Simulation summary

[r2SCAN+SOC] TiPd4 (space group I4/m): V/N = 14.9 Å3/atom
[DFT-r2SCAN] ordered Hf0.5Ti1.5C (space group P6_3/mmc), neutral hafnium-site vacancy, supercell of 48 atoms: density of states within about 0.4 eV of the Fermi energy = 0.608 states/eV per atom
[HSEsol] (100)-oriented Ni3 Pt1 surface (space group I4/mmm), 5.4 Å thin film (remark: doubtful: the cells may be in different spin or electronic states, so their differences needn't come from the stated change): WF = 4.49 eV
[DFT-HSE06] ordered MgS0.25Te0.75 (space group Pmm2), neutral sulfur-site vacancy, supercell of 32 atoms: calculated largest eigenvalue gap in the neighborhood of the Fermi level = 1.997 eV, calculated ε(lowest unoccupied) − ε(highest occupied) = 1.997 eV
[DFT-PBEsol] Ti2Nb3Ru5, (100) film, about 13 Å thick ({211} on the underlying cubic axes), with Ni for the outermost Ru: ⟨d_NN⟩ = 2.554 Å, thickness t measured between outermost atomic centres = 11.15 Å, separation between a replacement atom and the closest atom in the rest of the thin film = 2.367 Å
[MS-PBEl] LaRh2B2N (space group I4/mmm), Cl substituting for N, 1 in 5 (remark: doubtful: it includes the strain energy of another functional's geometry): energy of substitution = 2.02 eV
[DFT-r2SCAN] NbS (space group P3m1), Zr substituting for Nb, 1 in 18: energy of substitution = -1.40 eV
[r2SCAN+D3(BJ)] In1 S3 Sc1 (space group P2_1/m): V/N = 24.4 Å3/atom
[MS1] In6 S1 Se5 (space group P3m1), phosphorus atom occupying a sulfur lattice site, 1 of 4 replaced: net spin magnetisation per cell = 1 Bohr magnetons, maximum spin magnetic moment on a single atom = 0.198 Bohr magnetons
[DFT-r2SCAN] Co1 Ge1 Mn2 (space group F-43m), rhenium atom occupying a germanium lattice site, 1 of 8 replaced (remark: doubtful): lattice parameter along the a axis = 5.890 Å, average distance from the dopant site to its 8 nearest neighbors = 2.554 Å, ΔV_atom/V_atom = -2.892 %
[DFT-HSE06] (110)-oriented Al4 Ni3 Ru1 surface (space group P4/mmm), 6.2 Å thin film: calculated E_gap = 0.00 eV
[DFT-r2SCAN] Mn1 N3 Sr1 Zr1 (space group P2_1/m) (remark: doubtful): B_0 = 96 GPa